DFT results

Compound  Space group  Case  Theory  Result
W$_6$V$_5$Ta  Immm, #71  (001) facet, 13.0 Å thin film  DFT (r2SCAN)  mean distance to the nearest neighbour 2.627 Å; distance between the film's outermost nuclei 10.92 Å; shortest distance between two atoms 2.577 Å
ZnGaInO$_4$  R3m, #160  (11$\bar{2}$0) facet, 5.0 Å thin film  DFT (r2SCAN)  mean distance to the nearest neighbour 1.937 Å; distance between the film's outermost nuclei 3.533 Å; shortest distance between two atoms 1.841 Å
Sn$_4$NiPd$_2$  R$\bar{3}$m, #166  (10$\bar{1}$1) facet, 7.2 Å thin film  DFT (r2SCAN)  mean distance to the nearest neighbour 2.637 Å; distance between the film's outermost nuclei 5.788 Å; shortest distance between two atoms 2.540 Å
CoNb$_2$Si$_2$  C2/m, #12  (100) facet, 8.4 Å thin film  DFT (r2SCAN)  mean distance to the nearest neighbour 2.406 Å; distance between the film's outermost nuclei 7.939 Å; shortest distance between two atoms 2.172 Å
AgZnGaSe3  Cm  (010) surface, 8.0 Å film  hybrid DFT (HSE06)  mean distance to the nearest neighbour 2.419 Å; distance between the film's outermost nuclei 6.802 Å; shortest distance between two atoms 2.329 Å
Heusler AlPd$_2$Ti  Fm$\bar{3}$m, #225  (110) facet, 10.9 Å thin film  DFT (r2SCAN)  mean distance to the nearest neighbour 2.628 Å; distance between the film's outermost nuclei 8.829 Å; shortest distance between two atoms 2.569 Å
InLaO$_3$  P6$_3$/mmc, #194  (11$\bar{2}$0) facet, 7.6 Å thin film  hybrid DFT (HSE06)  mean distance to the nearest neighbour 2.129 Å; distance between the film's outermost nuclei 5.693 Å; shortest distance between two atoms 2.017 Å
Ga$_2$In$_2$N$_3$As  P3m1, #156  (11$\bar{2}$0) facet, 5.3 Å thin film  DFT (r2SCAN)  mean distance to the nearest neighbour 2.006 Å; distance between the film's outermost nuclei 4.646 Å; shortest distance between two atoms 1.835 Å
L21 SnNi$_2$Hf  -  (110) facet, 11.0 Å thin film  DFT (r2SCAN)  mean distance to the nearest neighbour 2.633 Å; distance between the film's outermost nuclei 9.084 Å; shortest distance between two atoms 2.579 Å
Al$_3$IrLa  -  (100) thin film, about 9 Å thick, with indium in place of the outermost aluminum  DFT (PBEsol)  mean distance to the nearest neighbour 2.616 Å; height between the outermost atoms 7.581 Å; distance from a replaced site to the nearest atom of the rest of the film 2.660 Å
VCrTlI$_6$  P312, #149  (11$\bar{2}$0) facet, 10.6 Å thin film  DFT (PBEsol)  mean distance to the nearest neighbour 2.744 Å; distance between the film's outermost nuclei 10.45 Å; shortest distance between two atoms 2.635 Å
ScCoPdAl  F-43m  (110) surface, 8.7 Å film  DFT (PBEsol)  mean distance to the nearest neighbour 2.545 Å; distance between the film's outermost nuclei 6.751 Å; shortest distance between two atoms 2.420 Å